Simulation summary

PBEsol predicts that a (010) slab of orthorhombic GaLi₂ (Cmcm, #63) (18.7 Å film) has a DOS within ~0.2 eV of EF of 0.354 states/eV per atom.